1. chlorothiazide (C7H6ClN3O4S2) (No. 1), +1.5% biaxial strain in the (001) plane, other dimensions held: HSE06+D3 calculated E_g (direct) 4.639 eV, m_h* (harmonic average over directions) 5.983 m_e
2. MoTa2Se4 (molybdenum tantalum selenide) (No. 12): PBEsol+DMFT calculated E_gap 0.00 eV